Computed values

Task: estimate the r2SCAN+rVV10 result for a surface Ir atom (bonded to H and 9 Ir, and to Si of the adsorbate; 0.1 Å above the adsorbate-free surface's top heavy atom; one of 3 alike) beside reacted SiH3(NiPr2) (split into C6H14NSi (on Ir) and 3 × H (on Ir)) on bare Ir(111) surface (at a coverage of 0.98/nm²) (remark: other products may be lower).
Answer: d(Ir–H) 1.79 Å, minimum Ir–Ir bond length 2.71 Å, max. Ir-Ir bond distance 2.83 Å and iridium–silicon bond distance to the adsorbate 2.29 Å